Calculated properties

Calculations on Rh5Pt4 (I4/mmm) (+1.5% uniaxial strain along [110], other dimensions held) with r2SCAN (remark: doubtful) yield a strain energy E<sub>s</sub> of 3.898 meV per atom.
With PBEsol, we obtain for orthorhombic Al<sub>4</sub>BaSe<sub>4</sub>SrTe<sub>4</sub> (C222, no. 21) an electron band mass of 0.38 m_e.